Simulation summary

compound  symmetry  case  method  result
TaNbCN  P4/mmm  biaxially strained by -1.2% in the (001) plane  MACE-MPA-0 (machine-learned potential)  energy relative to the unstrained cell 7.830 meV/atom; mean in-plane stress, positive in tension -9.674 GPa
scandium orthotantalate (ScTaO4)  I41md  -  PBE  volume 12.2 Å³/atom
hafnium titanate (HfTiO4)  P-421m  -  PBEsol  volume 11.4 Å³/atom
SiGe  P-6m2  -1% uniaxial strain along [11-20]  PBEsol  energy relative to the unstrained cell 1.069 meV/atom; uniaxial stress, positive in tension -1.562 GPa